First-principles data

* silicon-I, Te–vacancy pair, in its lowest form at each charge: HSE (remark: the spin is unsure) (0/-1) charge transition level above the VBM at -1.5% hydrostatic volume change 0.899 eV, (0/-1) charge transition level above the VBM at +1.5% hydrostatic volume change 0.986 eV, charge transition level ε(0/-1) relative to the VBM at -2% biaxial strain in the (001) plane, most favorable defect orientation 0.698 eV, charge transition level ε(0/-1) relative to the VBM at +2% biaxial strain in the (001) plane, most favorable defect orientation 0.787 eV, defect level E(0/-1) − Ev in the most stable orientation, uniaxially stressed along [110] to -1% strain 0.802 eV, defect level E(0/-1) − Ev in the most stable orientation, uniaxially stressed along [110] to +1% strain 0.906 eV